r2SCAN meta-GGA predicts that the (001) surface of Co4Ir5 (Immm) (ending in half a plane of Ir over Co2Ir) has a γ_surf of 2.65 J/m2.
HSE06 hybrid DFT predicts that La_Zr-Hᵢ in baddeleyite (ZrO₂) (remark: the host may rearrange around La_Zr–H_i(+2)) has an ε(+2/+1) − Ev of 0.31 eV and an Ec − ε(+2/+1) of 4.90 eV.
r2SCAN+rVV10 with HSE06 band edges predicts that a S_Sb center in InSbS₃ (Pnma) has a no. of unpaired electrons for defect charge +1 of 0.00, a no. of unpaired electrons for defect charge 0 of 1 and a no. of unpaired electrons for defect charge -1 of 0.00.
r2SCAN meta-GGA predicts that the (0001) surface of Cu3PO4 (P-3m1) (ending in 3 O over 3 Cu) has a calculated electronic band gap of the surface of 0.73 eV.